hexagonal Ca2SbBr [P-6m2, no. 187], (11-20) slab, 10.6 Å thick layer / PBEsol / E_vac − E_VBM 4.45 eV
monoclinic Ga4In2PSbAs4 [Pm, no. 6] / RPBE (remark: doubtful: it includes the strain energy of another functional's geometry) / enthalpy of mixing ΔH_mix from the Pm end members In2Ga4PAs5 and In2Ga4PSb5 11.57 meV per atom
rutile HfO2, C_O center, substituted fraction x = 1/16 / r²SCAN / net spin magnetic moment per cell 2 Bohr magnetons / maximum local spin moment 0.742 Bohr magnetons
GaNbC2 [P63mc], neutral Ga vacancy, 32-atom cell, from the pure elements / PBEsol / energy of formation 5.44 eV
monoclinic Ti4SnZrHf2O16 [C2, no. 5] / PBEsol+U (remark: doubtful: it includes the strain energy of another functional's geometry) / enthalpy of mixing ΔH_mix from the I-4 end members HfZrTi2O8 and HfSnTi2O8 -0.028 meV per atom
tetragonal ordered Rb0.5Na0.5F [P4/mmm, no. 123], (110) slab, 13.2 Å thick layer / LDA / E_vac − E_VBM 5.87 eV
trigonal ordered Ge0.25Si0.75 [P3m1, no. 156], As_Ge center, -1.5% (0001) epitaxial strain, dopant fraction 1/9 / PBE / a-axis length 3.844 angstrom / cell parameter along the c axis 6.486 angstrom / average distance from the dopant site to its 4 nearest neighbors 2.434 angstrom / volumetric strain based on volume per atom 0.116 %
Li6VBr2Cl6 [Fm-3m] / PET-OMat-S (machine-learned potential) / bulk elastic modulus 24 GPa
W2Re2S4Te3Se [Pm] / PBE+D3(BJ) / ΔEf -0.34 eV atom⁻¹
hexagonal ordered Zr0.5Ti0.5N [P-6m2, no. 187] / PW91 (remark: doubtful) / average electron speed at the Fermi level 4.208 10⁵ m/s
trigonal ordered Ga0.5Al0.5Sb [P3m1, no. 156] / PBEsol / a-axis length 4.340 angstrom / cell parameter along the c axis 21.23 angstrom
wurtzite AlAs, (10-10) slab, 14.0 Å thick layer / revPBE / electron affinity 3.53 eV; vs lab value: AlAs (zincblende, F-43m): electron affinity 3.5 eV (298 K)